At the r2SCAN+rVV10 level, an O atom (in C6H14O3V; bonded to V) of the adsorbed product of the step N-H* + VO(OiPr)3 → N-VO(OiPr)2* + iPrOH on β-Si3N4(0001) with 6.0 NH2 and 6.0 NH per nm² (coverage 0.67 per nm²) (remark: the product may have lower forms) shows a bond length O-V of 1.58 Å and a height above the adsorbate-free surface's top heavy atom of 2.6 Å.